DFT results

* 4H-SiC [P63mc], interstitial O, 4H polytype, charge -1, spin 1/2, about Cs symmetry: HSE06 (remark: this charge is never the stable one; probably depends on the cell's size) net spin on all the C atoms 0.30 electrons, net spin on all the O atoms 0.01 electrons, net spin on all the Si atoms 0.69 electrons